At the r2SCAN+rVV10 level, Li2ThI6 (No. 163) shows a bulk modulus of 18 GPa.
According to hybrid DFT (HSE06), SrBe11Se12 (No. 162) has a net magnetization of 0.00 μB per atom.
According to RPBE, the (021) surface of Rb4P3 (Cmcm) (remark: relaxed again to a c axis 8% longer than its try's) has a RPBE adsorption energy of N of 0.16 eV.
According to DFT (r2SCAN), Zr6Ti12TaSbO40 (No. 3) has a shear modulus μ of 79 GPa and an elastic modulus of 207 GPa.
At the r2SCAN+U level, Co7Te3O20 (No. 10) shows a site magnetic moment (max.) of 0.30 Bohr magnetons, a saturation magnetization of 0.04 T, a magnitude of the spin polarization at the Fermi level of 100 % and a FM stabilisation energy against the most favourable competing order of 304 meV per magnetic atom.
According to DD-r2SCANH with spin-orbit coupling, tetragonal lead titanate (No. 99) has an energy by which the lowest direct gap exceeds the band gap with the DD-r2SCANH functional of 0.80 eV.
At the r2SCAN+D4 level, BiAsSe3 (No. 14) shows a cell volume per atom of 27.6 A^3/atom.
According to r2SCAN+rVV10, Hg2ZnTeSe2 (No. 119) has a net magnetization of 0.00 μB per atom.